First-principles data

PdRh6Fe2 (C2/m)
functional: r2SCAN meta-GGA
cell volume per atom: 13.6 A^3/atom

MoTi2B6 (P6/mmm)
functional: r2SCAN meta-GGA
cell volume per atom: 8.5 A^3/atom

In3AgCu2La3 (P-62m)
functional: r2SCAN meta-GGA
cell volume per atom: 24.3 A^3/atom

Ca2Rh2Sb (C2/c)
functional: r2SCAN meta-GGA
cell volume per atom: 21.9 A^3/atom

CaPd4Si2 (P42/mnm)
functional: r2SCAN meta-GGA
cell volume per atom: 16.3 A^3/atom

Sn8NiCa4 (Pmm2)
functional: r2SCAN meta-GGA
cell volume per atom: 26.2 A^3/atom

GaZn3Ti4 (Pmmm)
functional: r2SCAN meta-GGA
cell volume per atom: 15.4 A^3/atom

UPa3K4O12 (Im-3m)
functional: r2SCAN meta-GGA
cell volume per atom: 16.4 A^3/atom

BaGe2O2N2 (Pbcn)
functional: r2SCAN meta-GGA
cell volume per atom: 14.7 A^3/atom

Sn4OS3 (Pmn21)
functional: r2SCAN+rVV10
cell volume per atom: 24.9 A^3/atom

MoNiPt4 (P2/c)
functional: r2SCAN meta-GGA
cell volume per atom: 14.7 A^3/atom

TiHfSc (P-6m2)
functional: r2SCAN meta-GGA
cell volume per atom: 20.9 A^3/atom

Ir2CuO6 (P321)
functional: r2SCAN meta-GGA
cell volume per atom: 10.1 A^3/atom

AlGa6La2 (P-3m1)
functional: r2SCAN meta-GGA
cell volume per atom: 20.5 A^3/atom

PuIn2MnO8 (Cmmm)
functional: r2SCAN meta-GGA
cell volume per atom: 12.3 A^3/atom

AuPt2Mn (P4/mmm)
functional: r2SCAN meta-GGA
cell volume per atom: 15.6 A^3/atom